Computed values

We ran transition-state theory on rev-vdW-DF2//r2SCAN+rVV10 (no better than guessing on published processes) on the initial uptake of dichlorobis(cyclopentadienyl)hafnium after the inhibitor acetic acid (100 Pa; a full layer wherever it stays) on bare W(110) versus amorphous SiO2 with 4.1 OH per nm² (precursor at 10 Pa) (remark: this method missed its lab check on sticking probabilities; first steps on ideal surfaces, not a film's selectivity; one patch of a glass that a learned potential made; the limits are for a further step that takes 1 s or no time; the reference surface relaxed to a lower form; the slab has a lower form; this approach missed its lab check on selectivity; uptake on SiO2 is rough; uptake on W(110) may be too low) and found that its lower limit of the common logarithm of the W(110)-to-SiO2 uptake-rate ratio at 150 °C is -42.8 and its upper limit of the log10 uptake-rate ratio W(110)/SiO2 at 150 °C is -37.1.